Task: estimate the HSE06 + SOC result for mobile electrons in Ge2Sb2Se5 (P-3m1).
Answer: Seebeck coefficient at 600 K (doping 1e+18 per cm³) -12 μV/K, Seebeck coefficient at 600 K (doping 1e+19 per cm³) -20 μV/K, Seebeck coefficient at 600 K (doping 1e+20 per cm³) -84 μV/K and Seebeck coefficient at 600 K (doping 1e+21 per cm³) -56 μV/K

Q: What does HSE06 + SOC give for mobile electrons in NaAuS2O8 (P21/c) (remark: The electrons are so heavy that they may hop rather than move in bands, which the calculation assumes)?
A: The Seebeck coefficient at 600 K (doping 1e+18 per cm³) is -833 μV/K, the Seebeck coefficient at 600 K (doping 1e+19 per cm³) is -635 μV/K, the Seebeck coefficient at 600 K (doping 1e+20 per cm³) is -436 μV/K and the Seebeck coefficient at 600 K (doping 1e+21 per cm³) is -232 μV/K.

Task: estimate the HSE06 + SOC result for mobile electrons in cadmium sulfide (CdS) (R3m).
Answer: Seebeck coefficient at 600 K (doping 1e+18 per cm³) -362 μV/K, Seebeck coefficient at 600 K (doping 1e+19 per cm³) -177 μV/K and Seebeck coefficient at 600 K (doping 1e+20 per cm³) -56 μV/K

Task: estimate the HSE06 + SOC result for mobile electrons in PbGaO4B (Pnma).
Answer: Seebeck coefficient at 600 K (doping 1e+18 per cm³) -700 μV/K, Seebeck coefficient at 600 K (doping 1e+19 per cm³) -502 μV/K, Seebeck coefficient at 600 K (doping 1e+20 per cm³) -305 μV/K and Seebeck coefficient at 600 K (doping 1e+21 per cm³) -119 μV/K

Q: What does HSE06 + SOC give for positive charge carriers (holes) in chalcopyrite GaAgSe2?
A: The Seebeck coefficient at 600 K (doping 1e+18 per cm³) is 586 μV/K, the Seebeck coefficient at 600 K (doping 1e+19 per cm³) is 391 μV/K, the Seebeck coefficient at 600 K (doping 1e+20 per cm³) is 219 μV/K and the Seebeck coefficient at 600 K (doping 1e+21 per cm³) is 103 μV/K.

Q: What does r2SCAN + SOC give for positive charge carriers (holes) in magnesium cadmium zinc sulfide (Mg2CdZnS4) (I-42m)?
A: The Seebeck coefficient at 600 K (doping 1e+18 per cm³) is 739 μV/K, the Seebeck coefficient at 600 K (doping 1e+19 per cm³) is 541 μV/K, the Seebeck coefficient at 600 K (doping 1e+20 per cm³) is 345 μV/K and the Seebeck coefficient at 600 K (doping 1e+21 per cm³) is 163 μV/K.

Task: estimate the HSE06 + SOC result for positive charge carriers (holes) in InCdSbS (R3m).
Answer: Seebeck coefficient at 600 K (doping 1e+18 per cm³) 35 μV/K, Seebeck coefficient at 600 K (doping 1e+19 per cm³) 168 μV/K and Seebeck coefficient at 600 K (doping 1e+20 per cm³) 96 μV/K

Q: What does r2SCAN + SOC give for mobile electrons in calcium niobium fluoride (CaNbF7) (P21/m) (remark: The electrons are so heavy that they may hop rather than move in bands, which the calculation assumes)?
A: The Seebeck coefficient at 600 K (doping 1e+18 per cm³) is -856 μV/K, the Seebeck coefficient at 600 K (doping 1e+19 per cm³) is -657 μV/K, the Seebeck coefficient at 600 K (doping 1e+20 per cm³) is -459 μV/K and the Seebeck coefficient at 600 K (doping 1e+21 per cm³) is -260 μV/K.

Q: What does r2SCAN + SOC give for holes in ottemannite Sn2S3 (Pnma) (remark: The undoped crystal's own electrons and holes change the coefficient by 10 μV/K or more up to 10¹⁹ per cm³ at 900 K, and the second set's often at heavier doping and lower temperature too. Those values hang on the gap, and on giving electrons and holes the same relaxation time. r2SCAN usually makes a gap too narrow. HSE06 gives these bands a gap of 1.24 eV)?
A: The Seebeck coefficient at 600 K (doping 1e+18 per cm³) is 618 μV/K, the Seebeck coefficient at 600 K (doping 1e+19 per cm³) is 429 μV/K, the Seebeck coefficient at 600 K (doping 1e+20 per cm³) is 235 μV/K and the Seebeck coefficient at 600 K (doping 1e+21 per cm³) is 62 μV/K.

Task: estimate the r2SCAN + SOC result for positive charge carriers (holes) in barium scandium oxide (Ba2Sc2O5) (Pbam) (remark: The holes are so heavy that they may hop rather than move in bands, which the calculation assumes).
Answer: Seebeck coefficient at 600 K (doping 1e+18 per cm³) 787 μV/K, Seebeck coefficient at 600 K (doping 1e+19 per cm³) 589 μV/K, Seebeck coefficient at 600 K (doping 1e+20 per cm³) 390 μV/K and Seebeck coefficient at 600 K (doping 1e+21 per cm³) 191 μV/K

Q: What does r2SCAN + SOC give for mobile electrons in barium yttrium copper sulfide (Ba2YCu5S6) (C2/m) (remark: The undoped crystal's own electrons and holes change the coefficient by 10 μV/K or more up to 10¹⁸ per cm³ at 900 K, and the second set's often at heavier doping and lower temperature too. Those values hang on the gap, and on giving electrons and holes the same relaxation time. r2SCAN usually makes a gap too narrow. HSE06 gives these bands a gap of 1.83 eV)?
A: The Seebeck coefficient at 600 K (doping 1e+18 per cm³) is -583 μV/K, the Seebeck coefficient at 600 K (doping 1e+19 per cm³) is -385 μV/K, the Seebeck coefficient at 600 K (doping 1e+20 per cm³) is -190 μV/K and the Seebeck coefficient at 600 K (doping 1e+21 per cm³) is -64 μV/K.

Task: estimate the r2SCAN + SOC result for mobile electrons in lutetium rhodium carbide (LuRh3C) (Pm-3m) (remark: The undoped crystal's own electrons and holes change the coefficient by 10 μV/K or more up to 10²¹ per cm³ at 300 K, up to 10²¹ at 600 K and up to 10²¹ at 900 K, and the second set's often at heavier doping and lower temperature too. Those values, of which some even have their sign reversed, hang on the overlap, and on giving electrons and holes the same relaxation time. r2SCAN can close a real gap. HSE06 gives these bands no gap).
Answer: Seebeck coefficient at 600 K (doping 1e+18 per cm³) 1 μV/K, Seebeck coefficient at 600 K (doping 1e+19 per cm³) 0 μV/K, Seebeck coefficient at 600 K (doping 1e+20 per cm³) -6 μV/K and Seebeck coefficient at 600 K (doping 1e+21 per cm³) -32 μV/K